Calculated properties

Task: estimate the PBEsol result for the point defect v(O)⁰ (site 1 of 3) in Ru₄Pb₄O₁₃ [I4̄m2] (42-atom host supercell).
Answer: average outward movement of the atoms coordinating the defect site 0.075 Å and maximum atomic displacement in the host lattice 0.130 Å